Computed values

crystal; symmetry; system; functional; remark; result
Ba2LaTaO6; R-3; Cr substituting for Ta, 1 in 4; DSH; doubtful; computed largest gap near EF 2.906 eV
PdNi₇Ge₄; Pm, no. 6; iridium-for-nickel substitution (site 2 of 7), 1 in 14; r²SCAN; -; substitution energy 0.15 eV